DFT results

One H atom captured by the C monovacancy in VC (vanadium(IV) carbide) in Fm3̄m (hydrogen with 6 V in its first coordination shell) was studied in PBEsol on rescaled r²SCAN geometries (remark: not checked against measurements; run without spin, though r2SCAN would give the crystal moments), where its binding energy of interstitial H to the vacancy (positive if they attract, without zero-point energy) equals 1.79 eV and its binding energy of interstitial H to the vacancy (positive if they attract, with zero-point energy from r2SCAN) equals 1.94 eV.
One H atom captured by the N monovacancy in TaN (tantalum(III) nitride) in P6̄m2 (H with 6 Ta and 2 N neighbors) was studied in PBEsol on rescaled r²SCAN geometries (remark: not checked against measurements), where its binding energy of interstitial H to the vacancy (positive if they attract, without zero-point energy) equals 0.61 eV and its binding energy of interstitial H to the vacancy (positive if they attract, with zero-point energy from r2SCAN) equals 0.82 eV.
H trapped at a vacancy in Pd in Fm-3m (H next to 3 Pd) was studied in RPBE on rescaled r²SCAN geometries (remark: run without spin, though r2SCAN would give the crystal moments), where its binding energy of interstitial H to the vacancy (positive if they attract, without zero-point energy) equals 0.19 eV and its binding energy of interstitial H to the vacancy (positive if they attract, with zero-point energy from r2SCAN) equals 0.07 eV.
H trapped at a vacancy of Ta in Ta2N in P-31m (H next to 3 Ta and 1 N) was studied in PBEsol on rescaled r²SCAN geometries (remark: not checked against measurements), where its binding energy of interstitial H to the vacancy (positive if they attract, without zero-point energy) equals 0.60 eV and its binding energy of interstitial H to the vacancy (positive if they attract, with zero-point energy from r2SCAN) equals 0.52 eV.